DFT results

yttrium scandium hafnium sulfide YSc2HfS6 (R3, no. 146) | r²SCAN | partial DOS of Y 4d states at EF per eV and Y atom 0.72 | partial DOS of Sc 3d states at EF per eV and Sc atom 1.14 | partial DOS of Hf 5d states at EF per eV and Hf atom 1.26 | partial DOS of S 3p states at EF per eV and S atom 0.059
Rh-Pd-Pt compound RhPd5Pt6 (Immm, no. 71) | r²SCAN | partial DOS of Rh 4d states at EF per eV and Rh atom 1.61 | partial DOS of Pd 4d states at EF per eV and Pd atom 1.17 | partial DOS of Pt 5d states at EF per eV and Pt atom 1.27
Ba2LaPtO6 (Fm-3m) | r²SCAN | partial DOS of Ba 5d states at EF per eV and Ba atom 0.10 | partial DOS of La 5d states at EF per eV and La atom 0.045 | partial DOS of La 4f states at EF per eV and La atom 0.054 | partial DOS of Pt 5d states at EF per eV and Pt atom 1.93 | partial DOS of O 2p states at EF per eV and O atom 0.43
Ti2TaCo3 (P4/mmm) | r²SCAN | partial DOS of Ti 3d states at EF per eV and Ti atom 0.75 | partial DOS of Ta 5d states at EF per eV and Ta atom 0.96 | partial DOS of Co 3d states at EF per eV and Co atom 0.24
La-Sc-Pt-Al compound LaScPt2Al (I-4m2, no. 119) | r²SCAN | partial DOS of La 5d states at EF per eV and La atom 1.04 | partial DOS of La 4f states at EF per eV and La atom 0.13 | partial DOS of Sc 3d states at EF per eV and Sc atom 1.01 | partial DOS of Pt 5d states at EF per eV and Pt atom 0.25 | partial DOS of Al 3p states at EF per eV and Al atom 0.78
Y-Rh-Bi compound YRh4Bi (F-43m, no. 216) | r²SCAN | partial DOS of Y 4d states at EF per eV and Y atom 0.13 | partial DOS of Rh 4d states at EF per eV and Rh atom 0.56 | partial DOS of Bi 6s states at EF per eV and Bi atom 0.035 | partial DOS of Bi 6p states at EF per eV and Bi atom 0.18
Mg2Zn3Sn (P63/mmc) | r²SCAN | partial DOS of Zn 3d states at EF per eV and Zn atom 0.007 | partial DOS of Sn 5s states at EF per eV and Sn atom 0.030 | partial DOS of Sn 5p states at EF per eV and Sn atom 0.37
lanthanum magnesium germanide LaMgGe2 (I4_1/amd, no. 141) | r²SCAN | partial DOS of La 5d states at EF per eV and La atom 0.33 | partial DOS of La 4f states at EF per eV and La atom 0.096 | partial DOS of Ge 4s states at EF per eV and Ge atom 0.029 | partial DOS of Ge 4p states at EF per eV and Ge atom 0.18
Mg-Au compound MgAu5 (C2/m, no. 12) | r²SCAN | partial DOS of Au 5d states at EF per eV and Au atom 0.084
Ag5Si2Te7 (Cc, no. 9) | r2SCAN+rVV10 | partial DOS of Ag 4d states at EF per eV and Ag atom 0.22 | partial DOS of Si 3p states at EF per eV and Si atom 0.050 | partial DOS of Te 5s states at EF per eV and Te atom 0.005 | partial DOS of Te 5p states at EF per eV and Te atom 0.70
Ag-Au-In compound Ag6Au3In2 (C2/m, no. 12) | r²SCAN | partial DOS of Ag 4d states at EF per eV and Ag atom 0.047 | partial DOS of Au 5d states at EF per eV and Au atom 0.073 | partial DOS of In 5s states at EF per eV and In atom 0.11 | partial DOS of In 5p states at EF per eV and In atom 0.50
La-Cu-Ag compound La2Cu2Ag3 (C2/m, no. 12) | r²SCAN | partial DOS of La 5d states at EF per eV and La atom 1.15 | partial DOS of La 4f states at EF per eV and La atom 0.10 | partial DOS of Cu 3d states at EF per eV and Cu atom 0.087 | partial DOS of Ag 4d states at EF per eV and Ag atom 0.045
Ca-Pd-Bi compound Ca2Pd3Bi2 (C2/m, no. 12) | r²SCAN | partial DOS of Ca 3d states at EF per eV and Ca atom 0.34 | partial DOS of Pd 4d states at EF per eV and Pd atom 0.25 | partial DOS of Bi 6s states at EF per eV and Bi atom 0.031 | partial DOS of Bi 6p states at EF per eV and Bi atom 0.53
211 MAX phase AlZr2C | r²SCAN | partial DOS of Zr 4d states at EF per eV and Zr atom 0.45 | partial DOS of Al 3p states at EF per eV and Al atom 0.14 | partial DOS of C 2p states at EF per eV and C atom 0.033
Ba3Zn4Ga4 (Immm) | r²SCAN | partial DOS of Ba 5d states at EF per eV and Ba atom 0.80 | partial DOS of Zn 3d states at EF per eV and Zn atom 0.014 | partial DOS of Ga 4s states at EF per eV and Ga atom 0.029 | partial DOS of Ga 4p states at EF per eV and Ga atom 0.95
palladium silicide Pd5Si (Cmcm, no. 63) | r²SCAN | partial DOS of Pd 4d states at EF per eV and Pd atom 0.55 | partial DOS of Si 3p states at EF per eV and Si atom 0.24
tantalum niobium antimonide TaNb4Sb4 (I4/m, no. 87) | r²SCAN | partial DOS of Ta 5d states at EF per eV and Ta atom 0.35 | partial DOS of Nb 4d states at EF per eV and Nb atom 0.71 | partial DOS of Sb 5s states at EF per eV and Sb atom 0.014 | partial DOS of Sb 5p states at EF per eV and Sb atom 0.11
Nb-Ru-Rh-Au compound NbRuRhAu (Pmmm, no. 47) | r²SCAN | partial DOS of Nb 4d states at EF per eV and Nb atom 0.25 | partial DOS of Ru 4d states at EF per eV and Ru atom 1.11 | partial DOS of Rh 4d states at EF per eV and Rh atom 1.02 | partial DOS of Au 5d states at EF per eV and Au atom 0.32
titanium tantalum silicide TiTa2Si (Cmcm, no. 63) | r²SCAN | partial DOS of Ti 3d states at EF per eV and Ti atom 0.74 | partial DOS of Ta 5d states at EF per eV and Ta atom 0.65 | partial DOS of Si 3p states at EF per eV and Si atom 0.081
In-Sn compound In8Sn3 (C2/m, no. 12) | r²SCAN | partial DOS of In 5s states at EF per eV and In atom 0.12 | partial DOS of In 5p states at EF per eV and In atom 0.27 | partial DOS of Sn 5s states at EF per eV and Sn atom 0.079 | partial DOS of Sn 5p states at EF per eV and Sn atom 0.43
palladium bismuth telluride Pd9Bi2Te (P4/mmm, no. 123) | r²SCAN | partial DOS of Pd 4d states at EF per eV and Pd atom 0.73 | partial DOS of Bi 6s states at EF per eV and Bi atom 0.078 | partial DOS of Bi 6p states at EF per eV and Bi atom 0.81 | partial DOS of Te 5s states at EF per eV and Te atom 0.064 | partial DOS of Te 5p states at EF per eV and Te atom 1.54
Fe2YGeC (Cmcm, no. 63) | r²SCAN | partial DOS of Y 4d states at EF per eV and Y atom 0.22 | partial DOS of Fe 3d states at EF per eV and Fe atom 0.39 | partial DOS of Ge 4s states at EF per eV and Ge atom 0.007 | partial DOS of Ge 4p states at EF per eV and Ge atom 0.15 | partial DOS of C 2p states at EF per eV and C atom 0.093
calcium disilicide (P4_332, no. 212) | r²SCAN | partial DOS of Ca 3d states at EF per eV and Ca atom 0.15 | partial DOS of Si 3p states at EF per eV and Si atom 0.17
scandium monocarbide (Pnma, no. 62) | r²SCAN | partial DOS of Sc 3d states at EF per eV and Sc atom 0.39 | partial DOS of C 2p states at EF per eV and C atom 0.11
Mn-Co compound MnCo2 (I4/mmm, no. 139) | r²SCAN | partial DOS of Mn 3d states at EF per eV and Mn atom 0.17 | partial DOS of Co 3d states at EF per eV and Co atom 0.32
Mn5W2SiB2 (P4/mbm, no. 127) | r²SCAN | partial DOS of W 5d states at EF per eV and W atom 0.35 | partial DOS of Mn 3d states at EF per eV and Mn atom 0.76 | partial DOS of Si 3p states at EF per eV and Si atom 0.073 | partial DOS of B 2p states at EF per eV and B atom 0.057
ordered La3PTe1.5Se0.5 (C2/m, no. 12) | r2SCAN+rVV10 | partial DOS of La 5d states at EF per eV and La atom 0.59 | partial DOS of La 4f states at EF per eV and La atom 0.10 | partial DOS of P 3p states at EF per eV and P atom 0.057 | partial DOS of Te 5s states at EF per eV and Te atom 0.002 | partial DOS of Te 5p states at EF per eV and Te atom 0.065 | partial DOS of Se 4p states at EF per eV and Se atom 0.034
Ba-Zn-Ga-Al compound Ba2Zn3Ga4Al (P-4m2, no. 115) | r²SCAN | partial DOS of Ba 5d states at EF per eV and Ba atom 0.44 | partial DOS of Zn 3d states at EF per eV and Zn atom 0.013 | partial DOS of Ga 4s states at EF per eV and Ga atom 0.033 | partial DOS of Ga 4p states at EF per eV and Ga atom 0.44 | partial DOS of Al 3p states at EF per eV and Al atom 0.17
elemental tin (P6_3/mmc, no. 194) | r²SCAN | partial DOS of Sn 5s states at EF per eV and Sn atom 0.085 | partial DOS of Sn 5p states at EF per eV and Sn atom 0.43
magnesium chromium boride MgCrB14 (Imma, no. 74) | r²SCAN | partial DOS of Cr 3d states at EF per eV and Cr atom 0.77 | partial DOS of B 2p states at EF per eV and B atom 0.056
Ca-Mg compound CaMg5 (Cmmm, no. 65) | r²SCAN | partial DOS of Ca 3d states at EF per eV and Ca atom 1.04
Ho-Rh compound HoRh2 (Fd-3m, no. 227) | r²SCAN | partial DOS of Ho 5d states at EF per eV and Ho atom 0.32 | partial DOS of Rh 4d states at EF per eV and Rh atom 0.49